Computed values

With r2SCAN+rVV10, we obtain for Ba2ZnBiP [P21/m] a Bi NQCC (absolute value) of 252 MHz, a highest Bi NQR frequency of 38.6 MHz, an electric field gradient (EFG) V_zz at phosphorus nuclei of 3.44 ×10²¹ V/m² and a (V_xx − V_yy)/V_zz at the P site of 0.98.
With r²SCAN, we obtain for CsRb2TiF7 [P4/mbm] a Rb NQCC (absolute value) of 3.04 MHz, a highest Rb NQR frequency of 1.52 MHz, an electric field gradient (EFG) V_zz at titanium nuclei of 0.99 ×10²¹ V/m², a (V_xx − V_yy)/V_zz at the Ti site of 0.14, a Ti NQCC (absolute value) of 5.91 MHz and a highest Ti NQR frequency of 1.27 MHz.
Calculations on NbGa2Al [I-4m2] with r²SCAN yield an Al NQCC (absolute value) of 4.16 MHz and a highest Al NQR frequency of 1.25 MHz.
With r²SCAN, we obtain for Ba2NiAu6Ge [R-3m] a Ni NQCC (absolute value) of 3.58 MHz, a highest Ni NQR frequency of 1.79 MHz, an electric field gradient (EFG) V_zz at germanium nuclei of 4.48 ×10²¹ V/m², a (V_xx − V_yy)/V_zz at the Ge site of 0.00, a Ge NQCC (absolute value) of 21.2 MHz and a highest Ge NQR frequency of 3.54 MHz.